First-principles data

P on C's site next to P on Si's site in 4H-SiC (P63mc) (4H polytype, charge 0, on the C site with 4 Si at 1.88 to 1.90 Å and the Si site with 4 C at 1.88 to 1.89 Å) was studied in r2SCAN (remark: such values missed their lab check), where its C 1s BE(defective) − BE(pristine), initial state only, 2-atom mean for the lower-valued of 2 kinds of site at 2.2 Å from the defect centre equals 0.47 eV, its C 1s BE(defective) − BE(pristine), initial state only, single atom, higher-valued of 2 kinds of site at 2.2 Å from the defect centre equals 0.52 eV, its initial-state contribution to the Si 2p XPS binding-energy shift from the pristine crystal, averaged over 2 atoms 2.8 Å from the defect centre equals -0.03 eV, its initial-state ΔBE(Si 2p) vs. defect-free crystal (single atom at r = 2.9 Å from defect center) equals -0.02 eV, its initial-state ΔBE(C 1s) vs. defect-free crystal (single atom at r = 3.1 Å from defect center) equals 0.08 eV and its initial-state ΔBE(C 1s) vs. defect-free crystal (single atom at r = 3.4 Å from defect center) equals 0.08 eV.